Calculated properties

[GFN1-xTB (tight binding)] GeSi11 (Cm): lowest optical phonon at the zone centre (negative if imaginary) = 78.07 cm⁻¹
[LDA] tetragonal Pb₂SSe (P4/mmm): lowest optical phonon at the zone centre (negative if imaginary) = 24.98 cm⁻¹
[Buckingham (force field)] anatase TiO2 (I41/amd), -1% biaxial strain in the (001) plane: lowest optical phonon at the zone centre (negative if imaginary) = 222.1 cm⁻¹
[GFN1-xTB (tight binding)] CuPt-ordered GaAlAs2 (R3m): lowest optical phonon at the zone centre (negative if imaginary) = 44.02 cm⁻¹
[GGA-PBEsol] trigonal In₂Ga₃AlP₆ (P3m1): lowest optical phonon at the zone centre (negative if imaginary) = 40.14 cm⁻¹
[EAM (force field)] L10 NiFe (P4/mmm): lowest optical phonon at the zone centre (negative if imaginary) = 376.3 cm⁻¹
[r²SCAN] hexagonal-diamond Ge (P6₃/mmc), at 1.5 GPa: lowest optical phonon at the zone centre (negative if imaginary) = 53.84 cm⁻¹
[GGA-PBE] cubic TaTi₃C₄ (Pm3̄m): lowest optical phonon at the zone centre (negative if imaginary) = 209.3 cm⁻¹
[GGA-PBE] rhombohedral Pb₃Si (R3m): lowest optical phonon at the zone centre (negative if imaginary) = 21.46 cm⁻¹
[GGA-PBEsol] orthorhombic FePI (Pmn2₁), +2% uniaxial strain along [010]: lowest optical phonon at the zone centre (negative if imaginary) = 108.9 cm⁻¹
[PET-OMat-S (machine-learned potential)] monoclinic HfCo₂NiSi₄ (Pm): lowest optical phonon at the zone centre (negative if imaginary) = 83.22 cm⁻¹
[GGA-PBE] rhombohedral InBNP (R3m): lowest optical phonon at the zone centre (negative if imaginary) = 141.6 cm⁻¹
[SevenNet-l3i5+D3(BJ) (machine-learned potential)] monoclinic WMoS₂Se₂ (Pm), -1.5% biaxial strain in the (001) plane: lowest optical phonon at the zone centre (negative if imaginary) = 104.2 cm⁻¹
[GGA-PBEsol] stannite Cu₂HgGeS₄ (I4̄2m): lowest optical phonon at the zone centre (negative if imaginary) = 44.64 cm⁻¹
[GGA-PBEsol] tetragonal Bi₂O₂Se (I4/mmm), +4.5% uniaxial strain along [001]: lowest optical phonon at the zone centre (negative if imaginary) = 26.35 cm⁻¹
[r²SCAN] MoSSe, 2D sheet: lowest optical phonon at the zone centre (negative if imaginary) = 206.8 cm⁻¹
[MACE-MPA-0 (machine-learned potential)] orthorhombic LaLuAl₂O₆ (Imm2): lowest optical phonon at the zone centre (negative if imaginary) = -53.31 cm⁻¹
[GGA-PBEsol] chalcopyrite LiInTe₂, +4.5% biaxial strain in the (001) plane: lowest optical phonon at the zone centre (negative if imaginary) = 33.22 cm⁻¹
[PET-OMat-S (machine-learned potential)] K2TaNbO6 (P4/mmm), +1.2% uniaxial strain along [001]: lowest optical phonon at the zone centre (negative if imaginary) = -213.0 cm⁻¹
[SevenNet-0 (machine-learned potential)] cubic Sr₂HfPbO₆ (Fm3̄m): lowest optical phonon at the zone centre (negative if imaginary) = -175.5 cm⁻¹
[GGA-PBEsol] tetragonal ZrNbCN (P4/mmm): lowest optical phonon at the zone centre (negative if imaginary) = 203.9 cm⁻¹
[r²SCAN+D3(BJ)] tetragonal Na₄SSe (P4/mmm), -1% biaxial strain in the (001) plane: lowest optical phonon at the zone centre (negative if imaginary) = 125.1 cm⁻¹
[GGA-PBEsol] YPaO4 (I41/amd), +4.5% biaxial strain in the (001) plane: lowest optical phonon at the zone centre (negative if imaginary) = 112.8 cm⁻¹, mean electronic relative permittivity = 5.552, long-wavelength refractive index (mean over directions) = 2.356, birefringence (extraordinary less ordinary index) = -0.006
[WC] tetragonal Sr₂ZrPbO₆ (P4/mmm): lowest optical phonon at the zone centre (negative if imaginary) = -180.7 cm⁻¹
[MACE-MPA-0 (machine-learned potential)] rutile IrO₂, -1.5% biaxial strain in the (001) plane: lowest optical phonon at the zone centre (negative if imaginary) = 128.1 cm⁻¹
[GGA-PBEsol] In2Al3P5 (Imm2), +2% biaxial strain in the (100) plane: lowest optical phonon at the zone centre (negative if imaginary) = 62.56 cm⁻¹
[MACE-MPA-0 (machine-learned potential)] HfSe₂, 2D sheet, +1.6% uniaxial strain in its plane, at right angles to a shortest lattice vector: lowest optical phonon at the zone centre (negative if imaginary) = 106.5 cm⁻¹
[PBE+D3(BJ)] trigonal TiPtS₄ (P3̄m1): lowest optical phonon at the zone centre (negative if imaginary) = 46.41 cm⁻¹
[PET-OMat-S (machine-learned potential)] orthorhombic NbRu₂IrO₈ (Cmm2): lowest optical phonon at the zone centre (negative if imaginary) = 123.2 cm⁻¹
[SevenNet-0 (machine-learned potential)] orthorhombic SnSrRu₂O₆ (Imm2): lowest optical phonon at the zone centre (negative if imaginary) = 97.20 cm⁻¹
[RPBE] monoclinic AlScO₃ (C2/m): lowest optical phonon at the zone centre (negative if imaginary) = 113.5 cm⁻¹
[r²SCAN] WS₂, 2D sheet: lowest optical phonon at the zone centre (negative if imaginary) = 293.9 cm⁻¹